DFT results

## c-BN, vacancy–sulfur complex (V$_\text{B}$–S$_\text{N}$), charge +1, spin 1/2, about Cs symmetry, nucleus: B with 4 N at 1.54 to 1.56 Å, 1.54 Å from the atom with the most spin, mean of 2 alike
r²SCAN on HSE06 geometries results
remark: may be spin-contaminated; in a test radical the isotropic part was over 25% off the all-electron value
a$_{iso}$(¹¹B): -20.3 MHz
A$_{dip}$(¹¹B) (A∥ = A$_{iso}$ + 2A_dip): 2.58 MHz